Within DFT-r2SCAN, Si3Ge (P-4m2) with As on 0.694% of the Si sites (2.5×10²⁰ cm⁻³) (ordered alloy, periodic array of neutral dopants, site beside 2 Si and 2 Ge, at the undoped r2SCAN lattice, site symmetry mm2, no spin-orbit coupling) (remark: not checked against measurements; another form is close in energy, and other methods may prefer it) is found to have a dopant scattering potential for electrons (rms matrix element times cell volume, between states 0.38 Å⁻¹ apart and 0.18 eV from the band edge) of 45 eV Å³. molybdenum-doped β-Ga2O3 (C2/m) at a doping level of 9.5×10²⁰ cm⁻³ (2.5% of the gallium sites) (ordered array of neutral impurities, 6 nearest-neighbor O, pure host's r2SCAN lattice, spin-orbit coupling neglected) was studied in DFT-r2SCAN (remark: not checked against measurements), where its dopant scattering potential for electrons (rms matrix element times cell volume, between states 0.67 Å⁻¹ apart and 1.19 eV from the band edge) equals 32 eV Å³. 3C-SiC (F-43m) with Ge on 3.7% of the Si sites (1.8×10²¹ cm⁻³) (periodic array of neutral dopants, at the undoped r2SCAN lattice, no spin-orbit coupling) was studied in LAK on r2SCAN geometries (remark: not checked against measurements), where its dopant scattering potential for electrons (rms matrix element times cell volume, between states 0.96 Å⁻¹ apart and 0.89 eV from the band edge) equals 4 eV Å³. Al-substituted R3m InGaZnO4 (In-site fraction 6.25%, dopant density 7.7×10²⁰ cm⁻³) (ordered uncharged dopants in a crystal with separate gallium and zinc layers, r2SCAN-optimized lattice of the undoped material, spin-orbit effects ignored) was studied in LAK on r2SCAN geometries (remark: not checked against measurements), where its dopant scattering potential for electrons (rms matrix element times cell volume, between states 0.60 Å⁻¹ apart and 1.09 eV from the band edge) equals 49 eV Å³. germanium-doped SnO2 (space group P42/mnm) with 4.17% of the tin substituted (1.1×10²¹ dopant atoms/cm³) (without spin-orbit coupling, periodic arrangement of neutral dopant atoms, undoped bulk r2SCAN cell dimensions) was studied in DFT-r2SCAN (remark: not checked against measurements), where its dopant scattering potential for electrons (rms matrix element times cell volume, between states 0.65 Å⁻¹ apart and 1.50 eV from the band edge) equals 5 eV Å³. 3C-SiC (space group F-43m) doped with 1.8×10²¹ cm⁻³ N occupying 3.7% of the C sites (without spin-orbit coupling, periodic arrangement of neutral dopant atoms, undoped bulk r2SCAN cell dimensions) was studied in TASK on r2SCAN geometries (remark: not checked against measurements), where its dopant scattering potential for electrons (rms matrix element times cell volume, between states 0.96 Å⁻¹ apart and 0.89 eV from the band edge) equals 30 eV Å³. Within HSE06 on r2SCAN geometries, O-site-doped In2O3 (Ia-3) with [H]/([H] + [O]) = 2.08% (9.5×10²⁰ cm⁻³) (without spin-orbit coupling, periodic arrangement of neutral dopant atoms, undoped bulk r2SCAN cell dimensions) (remark: not checked against measurements) is found to have a dopant scattering potential for electrons (rms matrix element times cell volume, between states 0.62 Å⁻¹ apart and 1.21 eV from the band edge) of 180 eV Å³. Zr-substituted R3m InGaZnO4 (Zn-site fraction 6.25%, dopant density 7.7×10²⁰ cm⁻³) (ordered uncharged dopants in a crystal with separate gallium and zinc layers, r2SCAN-optimized lattice of the undoped material, spin-orbit effects ignored) was studied in TASK on r2SCAN geometries (remark: not checked against measurements), where its dopant scattering potential for electrons (rms matrix element times cell volume, between states 0.60 Å⁻¹ apart and 1.09 eV from the band edge) equals 16 eV Å³. Within TASK on r2SCAN geometries, InGaZnO4:Mg (R3m, 25% substitution on the Zn site, [Mg] = 3.1×10²¹ cm⁻³) (ordered uncharged dopants in a crystal with separate gallium and zinc layers, r2SCAN-optimized lattice of the undoped material, spin-orbit effects ignored) (remark: not checked against measurements) is found to have a dopant scattering potential for electrons (rms matrix element times cell volume, between states 1.12 Å⁻¹ apart and 2.69 eV from the band edge) of 13 eV Å³. Si3Ge (P-4m2) with As on 12.5% of the Ge sites (1.5×10²¹ cm⁻³) (ordered alloy, periodic array of neutral dopants, at the undoped r2SCAN lattice, no spin-orbit coupling) was studied in TASK on r2SCAN geometries (remark: not checked against measurements), where its dopant scattering potential for electrons (rms matrix element times cell volume, between states 1.14 Å⁻¹ apart and 0.20 eV from the band edge) equals 72 eV Å³. InGaZnO4:W (R3m, 11.1% substitution on the Zn site, [W] = 1.4×10²¹ cm⁻³) (periodically doped crystal, Ga and Zn segregated by layer, neutral dopants in a Cs configuration, cell held at the pristine r2SCAN size and shape, no spin-orbit interaction) was studied in DFT-r2SCAN (remark: not checked against measurements), where its dopant scattering potential for electrons (rms matrix element times cell volume, between states 0.73 Å⁻¹ apart and 1.51 eV from the band edge) equals 9 eV Å³. Within LAK on r2SCAN geometries, GaAs (space group F-43m) doped with 3.4×10²⁰ cm⁻³ Bi occupying 1.56% of the As sublattice (without spin-orbit coupling, periodic arrangement of neutral dopant atoms, undoped bulk r2SCAN cell dimensions) (remark: not checked against measurements) is found to have a dopant scattering potential for electrons (rms matrix element times cell volume, between states 0.96 Å⁻¹ apart and 0.43 eV from the band edge) of 40 eV Å³. Within HSE06 on r2SCAN geometries, InGaZnO4:Ge (R3m, 25% substitution on the Zn site, [Ge] = 3.1×10²¹ cm⁻³) (ordered uncharged dopants in a crystal with separate gallium and zinc layers, r2SCAN-optimized lattice of the undoped material, spin-orbit effects ignored) (remark: not checked against measurements) is found to have a dopant scattering potential for electrons (rms matrix element times cell volume, between states 1.12 Å⁻¹ apart and 2.69 eV from the band edge) of 67 eV Å³. Within DFT-r2SCAN, tin-doped β-Ga2O3 (C2/m) at a doping level of 6.3×10²⁰ cm⁻³ (1.67% of the gallium sites) (uncharged dopants in a regular array, each next to 6 oxygen atoms, r2SCAN lattice as before doping, mirror-only site symmetry, SOC ignored) (remark: not checked against measurements) is found to have a dopant scattering potential for electrons (rms matrix element times cell volume, between states 0.56 Å⁻¹ apart and 0.92 eV from the band edge) of 100 eV Å³. C-doped Si3Ge (P-4m2, 0.694% of Si sites substituted, 2.5×10²⁰ cm⁻³) (ordered alloy, periodic array of neutral dopants, site beside 4 Si, at the undoped r2SCAN lattice, site symmetry -42m, no spin-orbit coupling) was studied in DFT-r2SCAN (remark: not checked against measurements; another form is close in energy, and other methods may prefer it), where its dopant scattering potential for electrons (rms matrix element times cell volume, between states 0.38 Å⁻¹ apart and 0.18 eV from the band edge) equals 33 eV Å³. SnO2 (P42/mnm) at a substitutional Ge doping level of 5.7×10²⁰/cm³ (2.08% of Sn positions) (without spin-orbit coupling, periodic arrangement of neutral dopant atoms, undoped bulk r2SCAN cell dimensions) was studied in TASK on r2SCAN geometries (remark: not checked against measurements), where its dopant scattering potential for electrons (rms matrix element times cell volume, between states 0.57 Å⁻¹ apart and 1.07 eV from the band edge) equals 4 eV Å³.